| Formula | Space group | Case | Functional | Remark | Result |
|---|---|---|---|---|---|
| RhSi | Pnma | interstitial C | r2SCAN | not checked against measurements | defect formation energy relative to the lowest-energy C site at the Rh-rich limit where a native defect becomes spontaneous 1.55 eV; defect formation energy relative to the lowest-energy C site at the Si-rich limit where a native defect becomes spontaneous 1.07 eV; ΔE<sub>f</sub> relative to the most stable C site (midpoint chemical potentials) 0.00 eV |
| the gas-phase reaction Pt(PF3)4 → Pt(PF3)3 + PF3 | - | - | a collision-limit estimate on ωB97M(2)//PBE0-D3(BJ) | not checked against measurements | log10(k∞,max/s⁻¹) at 200 °C 7.5; log10(k∞,max/s⁻¹) at 300 °C 9.9; log10(k∞,max/s⁻¹) at 400 °C 11.6 |
| the aqueous cleavage of the Si-N bond of SiH(NH2)2-NHSiH3 (a cluster model of hydrogen-rich nitride or polysilazane) by F⁻ | - | 3 further explicit waters, etchant at 1 mol/L, associative path | ωB97M-V/C-PCM//B3LYP-D4 | this method missed its lab check | Gibbs free energy of the product complex relative to the separated reactants at 25 °C 9.2 kJ/mol |
| bare C54-phase TiSi<sub>2</sub>(001) | - | reaction MoCl5 → MoCl4* + Cl* at a full inhibitor layer of (dimethylamino)trimethylsilane (bound by SiMe3(NMe2) → SiC3H9* + C2H6N*; 1.3 per nm²), 1.57 nm² cell, gas at 10 Pa | transition-state theory on rev-vdW-DF2//r²SCAN+rVV10 | not checked against measurements; from a constrained structure, not a true saddle; the slab has a lower form; with estimated vibrations | Arrhenius activation energy for reaction from the adsorbed state (400 °C) 1.48 eV; base-10 logarithm of the unimolecular rate constant from the adsorbed state in s⁻¹ at 400 °C 2.1; log10(forward TOF / s⁻¹) at 400 °C, without the back reaction 2.1 |
| TeO<sub>3</sub>⁻(g) → TeO<sub>2</sub>(g) + O⁻(g) | - | - | ωB97M-V//ωB97X-D3(BJ) | not checked against measurements | ΔE<sub>diss</sub>(0 K) 4.16 eV |
| a-Si<sub>3</sub>N<sub>4</sub> with 4.3 NH<sub>2</sub>/nm² and 4.3 NH/nm² | - | reaction N-H* + Ru(C6H6)(chd) → N-Ru(C6H6)(chd·H)* (Ru(C6H6)(chd) = (benzene)(1,3-cyclohexadiene)ruthenium) at a full inhibitor layer of acetic acid (bound by AcOH + NH2* → C2H3O2* + NH3; 4.3 per nm²), 1.16 nm² cell | HSE06-D3(BJ)//r²SCAN+rVV10 | not checked against measurements; a spectator ligand has slipped on or left its metal; its edge-sharing tetrahedra may be unusually reactive; one patch of a glass that a learned potential made; the slab has a lower form | transition-state energy relative to the separated reactants 1.49 eV; activation barrier relative to the adsorbed state 2.34 eV; ΔE<sub>TS</sub> = E<sub>TS</sub>(with inhibitor) − E<sub>TS</sub>(without inhibitor), best site on each surface 0.54 eV; reaction energy from the separated reactants to the adsorbed products 0.94 eV |
| melt-quenched Ta<sub>2</sub>N film of about 10 Å thickness between two fcc Cu(111) crystals | - | the lowest in energy of 3 small samples, listed from the bottom up, close-packed rows parallel, the two leads twinned | PBEsol | the same calculation in r2SCAN missed its lab check; a learned potential made the glass | minimum rigid work of separation over all cuts 3.08 J m⁻²; work of separation after relaxation at the weakest rigid cleavage plane 2.87 J m⁻²; rigid W<sub>sep</sub> at the lower Cu/Ta<sub>2</sub>N interface 3.89 J m⁻²; unrelaxed work of separation of the Ta<sub>2</sub>N/upper Cu interface 3.65 J m⁻² |
| O<sub>2</sub> on Ni/Si-terminated NiSi(111) | - | - | detailed balance with unit sticking on rev-vdW-DF2 | this method missed its lab check on binding energies | log10 of the rate constant for desorption in s⁻¹ at 200 °C -16.6; log10 of the rate constant for desorption in s⁻¹ at 300 °C -10.8; log10 of the rate constant for desorption in s⁻¹ at 400 °C -6.8 |
| bare α-Al2O3(0001) | - | etch step SF4(g) → F (on 1 Al) + SF3 (near the surface, with no covalent bond to it), where the SF3 is held as a cation (SF4 breaking its S-F bond), 1.37 nm² cell | r²SCAN+rVV10 | so low a frequency is only rough | lower limit on the imaginary-mode frequency ν<sub>i</sub> at the saddle point 133 1/cm |
| TiTaN<sub>2</sub> | I4<sub>1</sub>/amd, No. 141 | interstitial Cu diffusion, an ordered alloy | r2SCAN | - | Bader charge on Cu in the most stable configuration 0.46 e; magnetic moment of the copper atom in the minimum-energy configuration 0.0 μB; defect-induced volume change upon relaxation, lowest-energy state 18.3 Å³; shortest Cu–N interatomic distance in the most stable configuration 1.88 Å; shortest Cu–Ti interatomic distance in the most stable configuration 2.21 Å; shortest Cu–Ta interatomic distance in the most stable configuration 2.38 Å |
| molybdenum (110) surface with a half-monolayer (2×1) oxygen overlayer in threefold hollow sites, after adsorption of 7.2 chlorine atoms per square nanometer | - | removal of one surface atom as MoO2Cl2(g), 1.12 nm² cell | RPBE//r²SCAN+rVV10 | not checked against measurements; a rebuilt layer, which a real surface needn't reach; an upper bound | removal energy at the easiest site found, with any ligands taken from the surface -0.42 eV |
| self-trapped holes (peroxide, charge state +2) in amorphous Ga-Zn-O (Ga:Zn = 1:5) | - | mean over sites at the top of the valence band | DD-PBE0 | a learned potential made the glass; not checked against measurements, and a related check on crystals missed | charge-state transition level (0/2+) under the CBM 2.40 eV; charge-state transition level (0/2+) referenced to the VBM 1.21 eV |
| Al<sub>3</sub>V | I4/mmm, No. 139 | vacancy on the Al sublattice (v<sub>Al</sub>), site of multiplicity 4 and symmetry -4m2, D022 structure | r²SCAN + dilute-defect thermodynamics with r²SCAN vibrations | this method missed its lab check on diffusion in compounds; uses lower magnetic states in which it wasn't relaxed | log10 c<sub>eq</sub> (per lattice site) at 400 °C, stoichiometric composition -15.7; log10 c<sub>eq</sub> (per lattice site) at 400 °C, Al-rich by 0.2 at.% -18.1; log10 c<sub>eq</sub> (per lattice site) at 400 °C, V-rich by 0.2 at.% -13.9 |
| SiBr<sub>3</sub>N(CH<sub>3</sub>)<sub>2</sub> bound to the silicon-terminated (10-11) face of hexagonal-phase MoSi<sub>2</sub> | - | - | optB88-vdW//rev-vdW-DF2 | the same calculation in rev-vdW-DF2 missed its lab check | ΔE<sub>ads</sub> (negative for stable adsorption) -0.88 eV; formation energy referenced to gas-phase CH<sub>4</sub>, NH<sub>3</sub>, SiH<sub>4</sub>, HBr and H<sub>2</sub> -1.95 eV |
| gas-phase reaction [Ga(OEt)3]2 → 2 Ga(OEt)3 | - | - | ωB97M-V//PBE0-D3(BJ) | not checked against measurements | dissociation enthalpy at 298 K 212.3 kJ/mol; reaction Gibbs free energy at 298 K and 1 bar 153 kJ/mol; reaction Gibbs free energy at 500 K and 1 bar 111 kJ/mol; reaction Gibbs free energy at 700 K and 1 bar 70 kJ/mol |
| gas-phase dissociative ionization e⁻ + MoCpF → MoCp⁺ + F + 2 e⁻ | - | - | B2GP-PLYP-D3(BJ)//ωB97X-D3(BJ) | not checked against measurements | thermochemical threshold E<sub>th</sub>(0 K) 12.26 eV |